Calculated properties

AlScO$_{3}$ perovskite, Ga$_\text{Sc}$ defect, 1-in-8 replacement by DFT-PBE (remark: doubtful: it includes the strain energy of another functional's geometry) => ΔE$_{sub}$ 4.9 eV
cubic perovskite CsCdF3 (Pm-3m), Ag substituting for Cd, 1 in 7 by DFT (LDA) (remark: doubtful: it includes the strain energy of another functional's geometry) => ΔE$_{sub}$ 3.3 eV
Na$_{2}$SiO$_{3}$ (Cmc2$_{1}$), Cl$_\text{O}$ defect (4-fold site), 1-in-18 replacement by DFT (LDA) (remark: doubtful) => ΔE$_{sub}$ 6.5 eV
cubic antiperovskite Li$_{3}$OCl, F$_\text{O}$ defect, 1-in-8 replacement by DFT-PBEsol => ΔE$_{sub}$ 1.9 eV
Sn$_{3}$N$_{4}$ (P31c), C$_\text{N}$ defect (site 4 of 4), 1-in-16 replacement by DFT-PBEsol => ΔE$_{sub}$ 3.0 eV
Ga$_{2}$CO (P3m1), P$_\text{C}$ defect, 1-in-9 replacement by DFT-PBE (remark: doubtful: it includes the strain energy of another functional's geometry) => ΔE$_{sub}$ -1.5 eV
inverse spinel SnMg$_{2}$O$_{4}$ (Imma), Ga$_\text{Sn}$ defect, 1-in-4 replacement by r2SCAN+rVV10 (remark: doubtful: it includes the strain energy of another functional's geometry) => ΔE$_{sub}$ 2.0 eV
B1 HfC, Zr$_\text{Hf}$ defect, 1-in-16 replacement by MACE-MPA-0 (machine-learned potential) => ΔE$_{sub}$ 0.4 eV
Sn$_{2}$SiGe$_{3}$ (P3m1), As$_\text{Ge}$ defect (next to 1 Si and 3 Sn), 1-in-12 replacement by r2SCAN+SOC (remark: doubtful: it includes the strain energy of another functional's geometry) => ΔE$_{sub}$ 0.2 eV
β-Si3N4 (P63/m), O substituting for N (site 1 of 2), 1 in 16 by DFT-PBE => ΔE$_{sub}$ 1.0 eV
ordered W$_{0.75}$Mo$_{0.25}$O$_{3}$ (P4), vanadium atom occupying a W lattice site (site 1 of 3), 1-in-6 replacement by DFT-PBEsol => ΔE$_{sub}$ 1.9 eV
layered hexagonal AlN, S$_\text{N}$ defect, 1-in-24 replacement by LAK (remark: doubtful: it includes the strain energy of another functional's geometry) => ΔE$_{sub}$ 6.7 eV
GaInSSe (P3m1), Cl$_\text{S}$ defect (next to 3 In), 1-in-8 replacement by PBE+D3(BJ) => ΔE$_{sub}$ 0.6 eV
ordered Mg$_{0.5}$Zn$_{0.5}$O (P$\bar{4}$m2), Ag$_\text{Mg}$ defect, 1-in-8 replacement by MACE-MPA-0+D3(BJ) (machine-learned potential) => ΔE$_{sub}$ 5.8 eV
PbC$_{2}$O$_{4}$ (P$\bar{1}$), N$_\text{C}$ defect (site 1 of 2), 1-in-8 replacement by rev-vdW-DF2 => ΔE$_{sub}$ 3.0 eV
Ga$_{3}$PAs$_{2}$ (P3m1), Ge$_\text{P}$ defect, biaxial ε$_{∥}$ = +0.5% in (0001) ({111} in cubic indices), 1/4 substitution by DFT-PBE => ΔE$_{sub}$ 1.3 eV